DFT results

Task: estimate the harmonic transition-state theory on rev-vdW-DF2 result for the reaction WOCl4* + B* → WOCl3* + BCl* on W(110) (remark: this method missed its lab check on barriers; the barrier may be far too high, as the path may not begin at the reactant's lowest pose).
Answer: log10 of the forward rate constant in s⁻¹ at 200 °C, per site at unit coverages 6.0, log10 of the forward rate constant in s⁻¹ at 300 °C, per site at unit coverages 7.2, log10 of the forward rate constant in s⁻¹ at 400 °C, per site at unit coverages 8.0 and log₁₀(k_−1/s⁻¹), reverse step, per site with θ = 1 for each reacting adsorbate, T = 300 °C 0.7